DFT results

compound  symmetry  system  functional  remark  result
(001) CuCo2As2O8 surface  P-1  film thickness 18.7 Å  PBEsol  -  work function 6.0 eV
(100) UBC surface  Cmcm  film thickness 7.2 Å  HSE06  -  work function 3.3 eV
CaScAu4Al2  R-3m  aluminum-site silicon, on 1 of 8 sublattice sites  r2SCAN  doubtful  substitution energy 0.8 eV
Zr8C5N3  R-3m  carbon-site boron (site 2 of 3), on 1 of 10 sublattice sites  PBEsol  -  density of states within about 0.4 eV of the Fermi level 0.238 states/eV per atom
Ti3InN  Cmmm  neutral nitrogen self-interstitial, vs. pure elements, 30 atoms/cell  PET-MAD-S 1.6 (machine-learned potential)  -  formation energy -1.6 eV
Y3Pt2Si3  Cmcm  -  r2SCAN  -  lattice constant a 4.267 Å; lattice constant b 10.33 Å; lattice constant c 14.21 Å
monoclinic InNbO4  -  indium-site nickel, on 1 of 4 sublattice sites  r²SCAN+rVV10  doubtful  calculated widest gap near the Fermi level 1.227 eV
(100) HfCoGe surface  Pnma  film thickness 9.6 Å  HSE06  -  work function 4.8 eV
LiSr3Ru2O9  P-3  strontium-site tungsten (site 1 of 2), on 1 of 9 sublattice sites  vdW-DF2  -  density of states within about 0.4 eV of the Fermi level 0.521 states/eV per atom
Ir2Ni4In2C  P4/mmm  -  r2SCAN  doubtful: the average over energy may be far from the value at the Fermi level itself, and can even change the other way  density of states within about 0.4 eV of the Fermi level 0.478 states/eV per atom
InGaAsSb  P2221  -  r2SCAN  -  calculated gap between filled and empty levels 0.000 eV
W2MoS4Te2  Cm  two-dimensional (2D) nanosheet, N = 2 layers  rev-vdW-DF2  doubtful  ionization energy 4.0 eV
BaIrRhB2  I-4m2  boron-site phosphorus, on 1 of 10 sublattice sites  r2SCAN  -  lattice constant a 3.926 Å; lattice constant c 11.58 Å; mean distance from the doped site to its 4 nearest neighbours 2.320 Å; change in volume per atom 1.267 %
TaB2  I4_1/amd  -  AM05  -  density of states within about 0.2 eV of the Fermi level 0.299 states/eV per atom
(001) Zr2InN surface  Cmcm  film thickness 9.2 Å  r²SCAN+SOC  -  density of states within about 0.2 eV of the Fermi level 0.530 states/eV per atom
RuIrCo  I4mm  neutral cobalt monovacancy, vs. pure elements, 27 atoms/cell  PET-OMat-S (machine-learned potential)  -  formation energy 2.0 eV
LaLuSc2O6  Imm2  Mg substituting for Sc, 1 in 6  DD-r²SCANH  -  net spin moment of the cell 1 μB; largest spin moment on one atom 0.338 μB
Mg2Pb3Se3TeS  Imm2  -  r2SCAN  -  electron effective mass 0.27 electron masses
Ti2Nb3CN4  P-6m2  neutral nitrogen on the carbon site, vs. pure elements, 40 atoms/cell  PET-OMat-S (machine-learned potential)  -  formation energy -2.5 eV
Ta2VMo3  P4/mmm  -  PET-MAD-S 1.6 (machine-learned potential)  -  bulk modulus 179 GPa
PbCd3S4  Cm  (010) surface, 10.5 Å film  HISS+SOC  -  electron affinity 3.4 eV
AgAuCuSn  P21/m  (010) surface, 9.0 Å film  PBEsol  -  calculated band gap 0.0 eV
LaNiAu2  Cmcm  -  r2SCAN  -  density of states within about 0.2 eV of the Fermi level 0.504 states/eV per atom
UCu2Ge2  I4/mmm  (100) surface, 6.0 Å film  PBEsol  -  surface energy 1.8 J/m²